{"compound": "gas-phase protonolysis TS for Nb(CH₃)₃Cl₂ + CH₃OH → Nb(CH₃O)(CH₃)₃Cl + HCl", "system": "singlet path", "method": "ωB97X-D3(BJ)", "Nb-Cl distance (breaking bond) [angstrom]": 3.00, "MBO of the breaking Nb–Cl bond": 0.40, "H-O distance (breaking bond) [angstrom]": 1.25, "MBO of the breaking H–O bond": 0.34, "incipient Nb–O bond distance [angstrom]": 2.02, "Nb–O Mayer bond order (forming bond)": 0.65}
{"compound": "transition state for the gas-phase ligand-exchange reaction Nb(CH₃)₃Cl₂ + Zn(C₂H₅)₂ → Nb(C₂H₅)(CH₃)₃Cl + Zn(C₂H₅)Cl", "system": "singlet path", "method": "ωB97X-D3(BJ)", "Nb-Cl distance (breaking bond) [angstrom]": 2.57, "MBO of the breaking Nb–Cl bond": 0.62, "Zn-C distance (breaking bond) [angstrom]": 2.27, "MBO of the breaking Zn–C bond": 0.27, "incipient Nb–C bond distance [angstrom]": 2.32, "Nb–C Mayer bond order (forming bond)": 0.80}